Simulation summary

crystal	system	functional	remark	initial-state ΔBE(O 1s) vs. the O mean in the defect-free film [eV]	initial-state contribution to the O 1s binding energy shift, referenced to the same atom with no defect present [eV]
a-InGaZnO4 at a low density of 4.75 g/cm³	O atom (bonded to 1 In, 1 Ga and 1 Zn; 2.16 Å from the defect) at an O vacancy holding one H (charge +1; as H on metal; the missing O was bonded to 2 In and 1 Ga; nearest metals Ga at 1.7 Å, In at 2.1 Å, Zn at 3.3 Å, In at 3.4 Å and In at 3.6 Å)	DFT-r2SCAN	not checked against measurements; a learned potential made the glass; includes a lasting rearrangement of the glass; without the cell's charged background, about 0.2 eV higher per unit of positive charge; with the core hole its sign may differ	-0.04	-0.11